Computed values

DFT (r2SCAN) run on non-crystalline Si₂N₂O carrying NH₂ (1.7 per nm²), OH (3.4 per nm²) and NH (3.4 per nm²), recoil ejection of Si(OH) from the surface, Si at z_top − 2.26 Å (z_top = highest atom), Si(OH) kicked as one unit along the outward normal, bonded to the surface via 1 Si-O and 2 Si-N, A = 1.18 nm², T = 0 K (remark: a learned potential made the glass) finished: initial length of the Si–O bond to the surface = 1.66 Å, mean Si–N anchoring bond length, pre-kick = 1.71 Å, Si–O distance inside the group before the recoil kick = 1.62 Å, O–H distance inside the group before the recoil kick = 0.98 Å, group Bader charge q_Bader before recoil = 2.32 e, atoms-in-molecules (AIM) charge on the kicked Si before the impulse = 3.14 e